First-principles data

Formula  Case  Functional  Remark  Result
titanium at a Σ13 (510)[001] symmetrical tilt grain boundary in body-centered cubic molybdenum  occupying Mo lattice sites, 1.32 solutes per nm²  LAK + Landauer transport  the same calculation in r2SCAN missed its lab check on pure metals' clean boundaries; may not be converged  specific resistance added to the clean boundary's 0.063 fΩ m²; specific resistance 0.688 fΩ m²; mean electron reflection probability 45.1 %; Landauer conductance per area 0.6551 ×10¹⁵ S/m²
O atom in an interstitial site of the asymmetric 22° (10 9̄ 1̄ 7)/(5 1̄1 6 7) GB in hcp Ru  number 2 of 136 candidate sites, most stable first, ranked by a machine-learned force field, solute areal density 0.84 nm⁻²  PBEsol + Landauer transport  the same calculation in r2SCAN missed its lab check on pure metals' clean boundaries  specific resistance added to the clean boundary's 0.025 fΩ m²; specific resistance 0.693 fΩ m²; mean electron reflection probability (incident from the (10 -9 -1 7) grain) 51.7 %; mean electron reflection probability (incident from the (5 -11 6 7) grain) 52.8 %; Landauer conductance per area 0.7543 ×10¹⁵ S/m²
O at the asymmetric 35.4° grain boundary (1 -4 1)/(-11 -4 5) (Σ27) in fcc Cu  lowest configuration found in the search, areal density 9.83 solute atoms/nm²  LAK + Landauer transport  the same calculation in r2SCAN missed its lab check on pure metals' clean boundaries; the solute changed the boundary's structure; a lower structure may exist  specific resistance added to the clean boundary's 1.96 fΩ m²; specific resistance 2.14 fΩ m²; mean electron reflection probability 70.7 %; Landauer conductance per area 0.3309 ×10¹⁵ S/m²
silicon occupying aluminum sites at a Σ7 (321)/[1̄11] symmetrical tilt boundary in NiAl with the CsCl structure  GB solute coverage = 1.09 atoms nm⁻²  r2SCAN + Landauer transport  this method missed its lab check on pure metals' clean boundaries; may not be converged  specific resistance added to the clean boundary's 0.029 fΩ m²; specific resistance 0.769 fΩ m²; mean electron reflection probability 44.5 %; Landauer conductance per area 0.5789 ×10¹⁵ S/m²
F at the Σ9 (221)[11̄0] symmetric tilt grain boundary in fcc Rh  occupying Rh lattice sites, 1.15 solutes per nm²  r2SCAN + Landauer transport  this method missed its lab check on pure metals' clean boundaries; may not be converged  specific resistance added to the clean boundary's 0.027 fΩ m²; specific resistance 0.431 fΩ m²; mean electron reflection probability 49.3 %; Landauer conductance per area 1.144 ×10¹⁵ S/m²
interstitial C at the Σ9 (221)[1-10] symmetric tilt grain boundary in CsCl-type RuAl  1.25 solute atoms per nm²  PBEsol + Landauer transport  the same calculation in r2SCAN missed its lab check on pure metals' clean boundaries; may not be converged  specific resistance added to the clean boundary's 0.193 fΩ m²; specific resistance 1.01 fΩ m²; mean electron reflection probability 58.2 %; Landauer conductance per area 0.5754 ×10¹⁵ S/m²